DFT results

According to DFT (LDA), rhombohedral InKO₂ (space group R3̄m) (in the unit cell of AgInO₂) has a calculated direct band gap of 1.245 eV.